First-principles data

Crystal; Space group; Method; Shear modulus G [GPa]; Young's modulus E [GPa]
BiAlO₃; Pcca; r2SCAN; 53; 135